First-principles data

crystal & space group & system & functional & remark & surface energy [J/m²] \\
\hline
ScYSe2 (01-12) surface & R3m & - & r2SCAN+rVV10 & - & 0.95 \\
Pd6MnMg2 (011) surface & Pnma & - & r2SCAN & - & 1.41 \\
PdBi & P63/mmc & (21-30) surface & r2SCAN & - & 0.76 \\
BeTa2 (301) surface & I4/mcm & - & r2SCAN & - & 3.12 \\
NiIrSbO6 & P42nm & (111) surface & r2SCAN+U & may be polar & 1.52 \\
ordered InSb0.25P0.75 (110) surface & P-43m & - & r2SCAN+rVV10 & - & 0.70 \\
La2SeF4 (10-11) surface & R-3m & - & r2SCAN & - & 0.62 \\
Mg4YLi3 (110) surface & P4/mmm & - & r2SCAN & - & 0.76 \\
MgCdS2 & P-4m2 & (112) surface & r2SCAN & - & 0.57 \\
Fe4ErB (10-10) surface & P6/mmm & - & r2SCAN & - & 2.22 \\
In3Se & R-3m & (10-17) surface & r2SCAN+rVV10 & - & 0.49 \\
Nb5Ba2O9 (201) surface & P4/mmm & - & r2SCAN & - & 1.47 \\
PrHg6 & P4/mmm & (100) surface & r2SCAN & - & 0.50 \\
InZr2Sc (001) surface & I4/mmm & - & PBEsol & - & 1.54 \\
diboron tetrafluoride (010) surface & P2_1/c & - & r2SCAN+rVV10 & - & 0.16 \\
Cd5Li2O5 (101) surface & C2/m & - & r2SCAN & - & 0.73 \\
Sc3Zn3N & Fd-3m & (110) surface & r2SCAN & - & 1.68 \\
Ba7Al4Ge9 & Fmm2 & (121) surface & r2SCAN & - & 0.63 \\
HfTe4 (210) surface & P4/mcc & - & r2SCAN+rVV10 & - & 0.39 \\
MgSc2O (10-12) surface & P6_3/mmc & - & r2SCAN & - & 1.11 \\
AlSiCN (10-10) surface & P3m1 & - & r2SCAN+rVV10 & may be polar & 3.00 \\
TbLiRb2Cl6 (100) surface & Fm-3m & - & r2SCAN & - & 0.22 \\
BaRh2B2 & I4/mmm & (001) surface & r2SCAN & - & 0.87 \\
ordered In0.5Al0.5P (112) surface & P-4m2 & - & r2SCAN & - & 0.86 \\